[DFT-r2SCAN] CuAu-type CuInS2, point defect As_S, 1 in 16: lattice constant a = 3.941 Å, lattice constant c = 5.511 Å, mean distance from the doped site to its 4 nearest neighbours = 2.448 Å, change in volume per atom = 0.869 %
[DFT-PBEsol] Y3Sc2 in #166, point defect V_Y^× (next to 3 Sc and 9 Y), 35-atom cell: density of states within about 0.4 eV of the Fermi level = 1.623 states/eV per atom
[PBEsol+D3] Zn4STe3 (100) surface in #121, 14.7 Å film: calculated smallest direct gap = 1.079 eV
[LAK] Sc2Te3 (0001) surface in #167, 13.2 Å film: ionization potential = 5.76 eV
[DFT-r2SCAN] Ti5Se4 (101) surface in #87, 9.7 Å film: work function = 3.49 eV
[DFT (LDA)] Mg2ZnO3 (110) surface in #36, 9.8 Å film: surface energy = 1.59 J/m²
[DFT-PBEsol] ScNi2Al3 in #194, point defect Al_Ni^×, 48-atom cell: density of states within about 0.4 eV of the Fermi level = 0.435 states/eV per atom
[DFT-PBEsol] In2PSb in #1, point defect Sb_In^× (site 2 of 4), 32-atom cell, from the pure elements (remark: doubtful): defect formation energy = 1.35 eV